Computed values

Within r2SCAN shifted to the HSE06 gap, PtGeS (space group P2_13) is found to have a zero-frequency electronic refractive index of 3.93, a high-frequency dielectric constant of 15.5, a n(589 nm) of 5.46, a direct optical absorption onset E_onset at 1 μm⁻¹ of 1.92 eV, a calculated onset–gap separation (E_onset − E_gap) of 0.40 eV and a direct optical absorption onset E_onset at 10 μm⁻¹ of 2.04 eV.